DFT results

Y2PtSi3 in P6/mmm by r2SCAN+SOC -> average DOS within approximately ±0.4 eV of the Fermi level 0.310 states/eV per atom
hexagonal intermetallic ZrAuIn in P6<sub>3</sub>mc, Hf-for-Zr substitution, 1 in 12 by HSE12s -> average DOS within approximately ±0.4 eV of the Fermi level 0.246 states/eV per atom
tetragonal YC<sub>2</sub> in I4/mmm, W-for-Y substitution, 1 in 16 by r2SCAN -> average DOS within approximately ±0.4 eV of the Fermi level 0.246 states/eV per atom
Sr2Au4AgSn3 in P-4m2, neutral Sr-on-Sn antisite (5-fold site), 30-atom cell by WC -> average DOS within approximately ±0.4 eV of the Fermi level 0.369 states/eV per atom
trigonal TaNbSi<sub>3</sub>C<sub>5</sub> in P3m1, N-for-C substitution (site 3 of 5), 20% N by r2SCAN -> average DOS within approximately ±0.4 eV of the Fermi level 0.284 states/eV per atom
tetragonal intermetallic Nb<sub>2</sub>MoNi in P4/mmm, vanadium-for-Nb substitution, 1 in 16 by r2SCAN -> average DOS within approximately ±0.4 eV of the Fermi level 0.804 states/eV per atom
ScAg2In4 in P4/mmm, Zn substituting for In, 1 in 16 by r2SCAN -> average DOS within approximately ±0.4 eV of the Fermi level 0.356 states/eV per atom
hexagonal intermetallic Ag<sub>2</sub>In in P-62m, Al-for-In substitution (site 1 of 2), 1 in 9 by HISS (remark: doubtful: the k-mesh, or the interpolation on it, may be too coarse) -> average DOS within approximately ±0.4 eV of the Fermi level 0.253 states/eV per atom
cubic intermetallic Rh<sub>2</sub>CuAl in Fm-3m by HSE06 -> average DOS within approximately ±0.4 eV of the Fermi level 0.547 states/eV per atom
tetragonal intermetallic NbPd<sub>5</sub>Al in P4/mmm, Zn-for-Pd substitution (11-fold site), 1 in 20 by r2SCAN -> average DOS within approximately ±0.4 eV of the Fermi level 0.666 states/eV per atom
Y2IrSi2 in C2/m by v2-sregTM -> average DOS within approximately ±0.4 eV of the Fermi level 0.591 states/eV per atom
monoclinic WNbSe<sub>2</sub>Te<sub>2</sub> in Cm, Bi-for-Se substitution (site 1 of 4), 12.5% Bi by r2SCAN+rVV10 (remark: doubtful: the cells may differ in a second way, such as a distortion that only some of them made, so their differences needn't come from the stated change) -> average DOS within approximately ±0.4 eV of the Fermi level 0.455 states/eV per atom
hexagonal titanium aluminum carbide Ti<sub>4</sub>AlC<sub>3</sub> in P6<sub>3</sub>/mmc, B-for-C substitution (site 1 of 2), 16.7% B by HSE06 -> average DOS within approximately ±0.4 eV of the Fermi level 0.290 states/eV per atom
trigonal intermetallic TiTa<sub>3</sub>V<sub>8</sub> in P3m1, neutral vacancy on the Ta sublattice (next to 4 Ta and 12 V), 36-atom cell by PBEsol -> average DOS within approximately ±0.4 eV of the Fermi level 1.245 states/eV per atom
tetragonal intermetallic RhPt<sub>3</sub> in I4/mmm, Ir-for-Rh substitution, 1 in 8 by PBEsol -> average DOS within approximately ±0.4 eV of the Fermi level 1.550 states/eV per atom
monoclinic niobium tin telluride Nb<sub>2</sub>SnTe<sub>6</sub> in C2/m by r2SCAN+rVV10 -> average DOS within approximately ±0.4 eV of the Fermi level 0.515 states/eV per atom, G<sub>VRH</sub> 18.02 GPa, Young's modulus (Voigt–Reuss–Hill average) 45.59 GPa, polycrystalline Poisson's ratio ν (Hill average) 0.265
trigonal AlHf<sub>3</sub>CN in P-3m1, B-for-C substitution, 1 in 8 by HSE12 (remark: doubtful: the average over energy may be far from the value at the Fermi level itself, and can even change the other way) -> average DOS within approximately ±0.4 eV of the Fermi level 0.266 states/eV per atom
monoclinic intermetallic La<sub>3</sub>Pt<sub>2</sub>Zn<sub>4</sub> in C2/m, neutral vacancy on the Zn sublattice (next to 1 Pt and 2 Zn), 27-atom cell by N12 -> average DOS within approximately ±0.4 eV of the Fermi level 0.837 states/eV per atom
CoCuO3 in R-3, neutral Co-on-Cu antisite, 40-atom cell by PBEsol -> average DOS within approximately ±0.4 eV of the Fermi level 0.787 states/eV per atom, spin polarisation of the electronic states near the Fermi level -4.47 %, net magnetic moment of the simulation cell (spin only) 1.984 μB, highest spin magnetic moment among all atomic sites 0.414 μB
tetragonal intermetallic Co<sub>4</sub>Pt<sub>5</sub>Zn in P4/mmm by LDA -> average DOS within approximately ±0.4 eV of the Fermi level 1.132 states/eV per atom, spin polarisation of the electronic states near the Fermi level -43.12 %, highest spin magnetic moment among all atomic sites 1.735 μB
tetragonal titanium selenide Ti<sub>5</sub>Se<sub>4</sub> in I4/m, Zr-for-Ti substitution (7-fold site), 1 in 15 by OFR2 -> average DOS within approximately ±0.4 eV of the Fermi level 0.777 states/eV per atom
IrIn3 in Cmcm, Sn substituting for In (3-fold site), 1 in 18 by LDA -> average DOS within approximately ±0.4 eV of the Fermi level 0.399 states/eV per atom
rhombohedral tantalum gallium carbide Ta<sub>5</sub>Ga<sub>2</sub>C<sub>3</sub> in R-3m, Cl-for-C substitution (site 2 of 2), 16.7% Cl by optB86b-vdW -> average DOS within approximately ±0.4 eV of the Fermi level 0.372 states/eV per atom
tetragonal intermetallic Sc<sub>4</sub>ZrAg<sub>3</sub> in P4/mmm, neutral vacancy on the Ag sublattice (14-fold site), 32-atom cell by r2SCAN -> average DOS within approximately ±0.4 eV of the Fermi level 1.029 states/eV per atom